DFT results

isolated neutral Br–Sb diatomic system, head-on approach along the lowest potential curve found, at the stated c.m. energy
functional: scalar-relativistic CCSD(T)
remark: not checked against measurements
distance of closest approach r_0 at E = 1 eV: 1.973 Å
distance of closest approach r_0 at E = 3 eV: 1.887 Å
distance of closest approach r_0 at E = 10 eV: 1.711 Å
distance of closest approach r_0 at E = 30 eV: 1.481 Å
distance of closest approach r_0 at E = 100 eV: 1.183 Å
distance of closest approach r_0 at E = 300 eV: 0.925 Å

isolated neutral He–B diatomic system, head-on approach along the lowest potential curve found, at the stated c.m. energy
functional: scalar-relativistic LDA
remark: not checked against measurements
distance of closest approach r_0 at E = 1 eV: 1.372 Å
distance of closest approach r_0 at E = 3 eV: 1.029 Å
distance of closest approach r_0 at E = 10 eV: 0.752 Å
distance of closest approach r_0 at E = 30 eV: 0.557 Å
distance of closest approach r_0 at E = 100 eV: 0.3631 Å
distance of closest approach r_0 at E = 300 eV: 0.2066 Å

isolated neutral Te–Lu diatomic system, head-on approach along the lowest potential curve found, at the stated c.m. energy
functional: scalar-relativistic CCSD(T)
remark: not checked against measurements
distance of closest approach r_0 at E = 1 eV: 2.035 Å
distance of closest approach r_0 at E = 3 eV: 1.960 Å
distance of closest approach r_0 at E = 10 eV: 1.792 Å
distance of closest approach r_0 at E = 30 eV: 1.554 Å
distance of closest approach r_0 at E = 100 eV: 1.252 Å
distance of closest approach r_0 at E = 300 eV: 0.987 Å

isolated neutral Al–Cd diatomic system, head-on approach along the lowest potential curve found, at the stated c.m. energy
functional: scalar-relativistic PBE0
remark: not checked against measurements
distance of closest approach r_0 at E = 1 eV: 2.124 Å
distance of closest approach r_0 at E = 3 eV: 1.901 Å
distance of closest approach r_0 at E = 10 eV: 1.591 Å
distance of closest approach r_0 at E = 30 eV: 1.294 Å
distance of closest approach r_0 at E = 100 eV: 1.011 Å
distance of closest approach r_0 at E = 300 eV: 0.774 Å

isolated neutral Fe–Rh diatomic system, head-on approach along the lowest potential curve found, at the stated c.m. energy
functional: scalar-relativistic MP2
remark: not checked against measurements
distance of closest approach r_0 at E = 100 eV: 1.008 Å
distance of closest approach r_0 at E = 300 eV: 0.803 Å
distance of closest approach r_0 at E = 1000 eV: 0.601 Å
distance of closest approach r_0 at E = 3000 eV: 0.424 Å

isolated neutral Ni–Zn diatomic system, head-on approach along the lowest potential curve found, at the stated c.m. energy
functional: scalar-relativistic r2SCAN
remark: not checked against measurements
distance of closest approach r_0 at E = 1 eV: 1.804 Å
distance of closest approach r_0 at E = 3 eV: 1.661 Å
distance of closest approach r_0 at E = 10 eV: 1.445 Å
distance of closest approach r_0 at E = 30 eV: 1.225 Å
distance of closest approach r_0 at E = 100 eV: 0.979 Å
distance of closest approach r_0 at E = 300 eV: 0.762 Å

isolated neutral Co–Bi diatomic system, head-on approach along the lowest potential curve found, at the stated c.m. energy
functional: scalar-relativistic MP2
remark: not checked against measurements; lacks spin-orbit coupling, which matters here; less sure, as one determinant describes the pair poorly
distance of closest approach r_0 at E = 1 eV: 1.971 Å
distance of closest approach r_0 at E = 3 eV: 1.864 Å
distance of closest approach r_0 at E = 100 eV: 1.148 Å

isolated neutral Br–W diatomic system, head-on approach along the lowest potential curve found, at the stated c.m. energy
functional: scalar-relativistic r2SCAN
remark: not checked against measurements
distance of closest approach r_0 at E = 300 eV: 0.919 Å
distance of closest approach r_0 at E = 1000 eV: 0.679 Å
distance of closest approach r_0 at E = 3000 eV: 0.503 Å

isolated neutral Cu–As diatomic system, head-on approach along the lowest potential curve found, at the stated c.m. energy
functional: scalar-relativistic ωB97M-V
remark: not checked against measurements
distance of closest approach r_0 at E = 1000 eV: 0.568 Å
distance of closest approach r_0 at E = 3000 eV: 0.3961 Å

isolated neutral Mg–Pd diatomic system, head-on approach along the lowest potential curve found, at the stated c.m. energy
functional: scalar-relativistic CCSD(T)
remark: not checked against measurements
distance of closest approach r_0 at E = 3000 eV: 0.3407 Å

isolated neutral I–Lu diatomic system, head-on approach along the lowest potential curve found, at the stated c.m. energy
functional: scalar-relativistic ωB97M-V
remark: not checked against measurements
distance of closest approach r_0 at E = 1000 eV: 0.740 Å
distance of closest approach r_0 at E = 3000 eV: 0.546 Å

isolated neutral Ni–W diatomic system, head-on approach along the lowest potential curve found, at the stated c.m. energy
functional: scalar-relativistic r2SCAN
remark: not checked against measurements; lacks spin-orbit coupling, which matters here
distance of closest approach r_0 at E = 1 eV: 1.706 Å
distance of closest approach r_0 at E = 3 eV: 1.627 Å
distance of closest approach r_0 at E = 10 eV: 1.472 Å
distance of closest approach r_0 at E = 30 eV: 1.284 Å
distance of closest approach r_0 at E = 100 eV: 1.057 Å